{"compound": "cubic barium platinum selenide (Ba4PtSe3)", "space_group": "Pm-3m, No. 221", "method": "derived from perturbation theory for the dielectric response (r2SCAN)", "highest principal index of refraction": 2.40, "⟨Z*⟩(Pt) [e]": -2.35}
{"compound": "orthorhombic CsPPbSe4", "space_group": "Pnma, No. 62", "method": "derived from perturbation theory for the dielectric response (r2SCAN)", "highest principal index of refraction": 2.57, "⟨Z*⟩(Pb) [e]": 3.36}
{"compound": "monoclinic CaIS2Sb", "space_group": "C2/m, No. 12", "method": "derived from perturbation theory for the dielectric response (r2SCAN)", "highest principal index of refraction": 2.81, "⟨Z*⟩(Sb) [e]": 3.72}
{"compound": "tetragonal potassium vanadium oxide (KVO3)", "space_group": "P4mm, No. 99", "method": "derived from perturbation theory for the dielectric response (r2SCAN)", "highest principal index of refraction": 2.80, "largest principal value of Z*(V) [e]": 9.88}